Simulation summary

Q: What does r²SCAN give for PrPt5 (space group Cmmm)?
A: The total magnetic moment per atom is 0.3 Bohr magnetons per atom.

Task: estimate the r²SCAN result for CdCuOS (space group P4/nmm) (remark: without LO-TO splitting).
Answer: top zone-centre optical mode 594 cm⁻¹

Task: estimate the r²SCAN result for HgSSeZn (space group Cc) (-1.2% uniaxial strain along [010]).
Answer: lowest zone-center optical phonon frequency (negative if imaginary) 31.73 cm⁻¹

Task: estimate the HSE result for Cs2MgI3Cl (space group Immm).
Answer: enthalpy of mixing ΔH_mix from the I4/mmm end members Cs2MgCl4 and Cs2MgI4 4.113 meV atom⁻¹